DFT results

Ga (space group P63/mmc) by DFT (r2SCAN) → density 6.47 g/cm³, cohesive energy 2.69 eV/atom, states at Fermi level 0.346 per eV per atom [measured: Ga (Cmce): cohesive energy 2.78 eV per atom (0 K); Ga (alpha (A11), Cmce): density 5.91 g/cm³]
CdZnInOF5 (space group Cmm2) by hybrid DFT (HSE06) → calculated band gap 3.28 eV
Ba2YbSc2S6 (space group C2/c), (010) surface by DFT (r2SCAN) → ionization potential 2.12 eV
Ti3Nb2C3N2 (space group P-3m1) by isotropic Eliashberg theory in r²SCAN → superconducting temperature by isotropic Eliashberg theory 11.1 K